Cl6HfHg3S2 (P21/c, monoclinic), Cl-site Te (TeCl) (site 2 of 3), substituted fraction x = 1/24; DFT-PBEsol; net spin moment of the cell 1 μB; largest spin moment on one atom 0.390 μB
RhIn2 intermetallic (Fm-3m, cubic), (111)-oriented surface, 7.2 Å thick layer; PBEsol+DMFT; largest lasting moment of a d shell in the paramagnet 0.048 μB; largest instantaneous moment of a d shell 1.113 μB; mass enhancement of the quasiparticles 1.046
magnesium scandium tungsten oxide Mg2ScWO6 (R3, rhombohedral), Mg-site Sr (SrMg) (site 2 of 2), substituted fraction x = 1/8; DFT-HSE06 (remark: doubtful: it includes the strain energy of another functional's geometry); substitution energy 0.23 eV
HfPdCu (I4mm); PET-OMat-S (machine-learned potential) (remark: without LO-TO splitting); top optical phonon 186 cm-1
calcium oxide CaO4 (P2/m, monoclinic); DFT-r2SCAN; density of states within about 0.2 eV of the Fermi level 0.866 states/eV per atom
palladium niobium telluride PdNb2Te6 (C2/m, monoclinic); HISS; density of states within about 0.4 eV of the Fermi level 0.196 states/eV per atom
BaNbO8P2 (C2/m, monoclinic), O-site Cl (ClO) (site 2 of 3), substituted fraction x = 1/24; HISS (remark: doubtful: the average over energy may be far from the value at the Fermi level itself, and can even change the other way); density of states within about 0.4 eV of the Fermi level 0.182 states/eV per atom
(100) stannite Ag2CdGeSe4 surface, 14.7 Å thick layer; DFT-PBEsol; surface energy 0.51 J/m2
ordered Cd0.125Zn0.875S (Pm, monoclinic), S-site As (AsS) (site 6 of 8), substituted fraction x = 1/16; DFT-r2SCAN (remark: doubtful); net spin moment of the cell 0.333 μB; largest spin moment on one atom 0.109 μB
strontium copper arsenide SrCuAs (P63/mmc, hexagonal), As-site Sn (SnAs), x_Sn = 6.25%; DFT-r2SCAN; lattice constant a 4.256 Å; lattice constant c 8.642 Å; mean distance from the doped site to its 3 nearest neighbours 2.559 Å; change in volume per atom 1.293 %
Hf3Au2CuAl3 intermetallic (P-62m, hexagonal), (10-10)-oriented surface, 11.6 Å thick layer; DFT-r2SCAN; mean distance to the nearest neighbour 2.615 Å; distance between the film's outermost nuclei 10.05 Å; shortest distance between two atoms 2.526 Å
Pd14CuBi (Amm2), neutral Cu-on-Pd antisite (site 2 of 7), 32-atom cell, from the pure elements; DFT-HSE06 (remark: doubtful: it includes the strain energy of another functional's geometry); defect formation energy -0.44 eV
magnesium lead tin sulfide MgPb3Sn2S6 (P3m1, trigonal), S-site Cl (ClS) (site 6 of 6), substituted fraction x = 1/18; r2SCAN+rVV10 (remark: doubtful: the moment doesn't fit the electron count, so bands are partly filled on this k-mesh); net spin moment of the cell 0.625 μB; largest spin moment on one atom 0.029 μB
W4CoCuAl10 intermetallic (P4/mmm, tetragonal); DFT-r2SCAN; density of states within about 0.4 eV of the Fermi level 0.244 states/eV per atom; spin polarisation near the Fermi level -44.61 %; largest spin moment on one atom 1.712 μB
Ba2SrBr6 (P31m), neutral Sr interstitial, 27-atom cell; PBEsol0; theoretical widest gap near the Fermi level 4.390 eV
tantalum palladium sulfide Ta2PdS6 (C2/m, monoclinic), S-site Si (SiS) (site 3 of 3), substituted fraction x = 1/18; r2SCAN+rVV10 (remark: doubtful: it includes the strain energy of another functional's geometry); substitution energy 2.78 eV